Q: What does r²SCAN-L give for a niobium atom occupying a tantalum lattice site in O6 Ru1 Sr2 Ta1 [Fm-3m, #225] (1 in 4)?
A: The electronic DOS in a window of about ±0.4 eV centered on the Fermi energy is 0.320 states/eV per atom, the spin polarization around the Fermi energy is -63.48 %, the net spin magnetic moment per cell is 3.999 μB and the maximum local spin moment is 0.786 μB.

Task: estimate the DFT-LDA result for the Ni1 Si3 Sr1(100) surface [I4mm, #107] (6.2 Å film) (remark: doubtful).
Answer: electronic DOS in a window of about ±0.2 eV centered on the Fermi energy 0.612 states/eV per atom

Task: estimate the SOGGA result for the Cd1 Ga1 N1 O1(110) surface [Pca2_1, #29] (8.9 Å film).
Answer: E_vac − E_VBM 5.30 eV

Task: estimate the r2SCAN meta-GGA result for a neutral Rb vacancy (next to 1 Au and 5 I) in Rb3AuI2 [I4/mmm] (30-atom cell).
Answer: net spin magnetic moment per cell 1 μB and maximum local spin moment 0.313 μB